tetragonal BaPd2O3 (space group I4_1/amd, tetragonal) was studied in r²SCAN, where its average volume per atom equals 15.8 Å^3/atom.

Within HSE, cubic NdIrTe (space group F-43m, cubic) (remark: 4f levels left out) is found to have a computed bandgap energy of 0.31 eV.

triclinic Fe2CoAs2P4 (space group P-1, triclinic) (gap: G0W0, wavelength: 248, thickness: 500) was studied in an independent-particle absorption spectrum (r2SCAN, shifted to G0W0's gap), where its computed blueshift of the optical absorption onset from the electronic band gap equals 0.14 eV, its RI at 248 nm equals 2.72 and its double refraction for 248 nm light equals 0.789.

Within r²SCAN, the (0001) face of rhombohedral GeAs (space group R3m, rhombohedral) is found to have a surface formation energy of 0.04 J m⁻².

orthorhombic SnAs2 (space group Pbam, orthorhombic) (temperature: 900, bands: hse06, carriers: electrons, doping: 19) was studied in AMSET without the carriers' screening of phonons (r2SCAN's bands fitted to HSE06's, with spin-orbit coupling), where its POP share of the total electron scattering rate at 900 K (pure crystal) equals 77 %, its polar optical phonon scattering rate of electrons in the pure crystal at 900 K equals 21.2 per ps and its Seebeck coefficient calculated with AMSET at 900 K and an electron concentration of 10¹⁹ cm⁻³ equals -274 μV K⁻¹.

Within r²SCAN, monoclinic K2CN2 (space group C2/m, monoclinic) is found to have a total magnetic moment per atom of 0.00 Bohr magnetons per atom.

tetragonal BiZnAlSe4 (space group P4/nnc, tetragonal) (wavelength: 355, thickness: 2000, diameter: 80, bias: 5, gap: HSE06, bands: semilocal) was studied in a photodiode's simulation (drift-diffusion, with HSE06's gap and AMSET on r2SCAN's bands), where its photodetector bandwidth equals 2.09 GHz, its quantum efficiency under 355 nm illumination equals 100 %, its bandwidth × quantum efficiency equals 2.09 GHz and its saturation current density J_sat equals 343.6 A/cm².

LiGa3As2Se2 (space group P-4m2) was studied in r2SCAN+rVV10, where its average volume per atom equals 22.7 Å^3/atom.